MACE-MPA-0 (machine-learned potential) gives Ba4Zr3O10 (I4/mmm) a bulk elastic modulus of 126 GPa. r2SCAN predicts that LaCuP (P6_3/mmc) has a formation energy from the elements of -1.1 eV atom⁻¹. PET-OMat-S (machine-learned potential) predicts that alpha-AgGaO2 (R-3m) (+4.5% shear deformation between [1-100] and [11-20]) has an E_strain of 5.449 meV atom⁻¹ and a shear component of the stress tensor of 3.096 GPa. revTPSS gives In2Al3P5 (R3m) (remark: doubtful: it includes the strain energy of another functional's geometry) a formation energy from the elements of -0.4 eV atom⁻¹. PBEsol gives Ga4Sb3P (P-43m) a formation energy from the elements of -0.1 eV atom⁻¹. HISS gives Al4CO4 (Cmc2_1) (+1% (001) biaxial strain, out-of-plane dimension fixed) a computed energy band gap of 5.8 eV. HSE03 predicts that GdInAl3 (I4mm) (remark: not the ground state) has a lowest zone-centre optic mode frequency (negative when imaginary) of 54.65 cm⁻¹. r²SCAN+D3(BJ)-ATM gives Zr2PdAl3 (R-3m) a V/N of 17 Å3/atom.